{"formula": "AlHMe2 adsorbed on α-cristobalite SiO2(101) with 4.9 single silanols per nm²", "case": "adsorbed without dissociation, 0.61/nm²", "xc": "ωB97M-V//r²SCAN+rVV10", "remark": "the same calculation in r2SCAN+rVV10 missed its lab check; counts from the monomer, though the vapour can be largely dimers", "E_ads (negative for stable adsorption) [eV]": -1.25}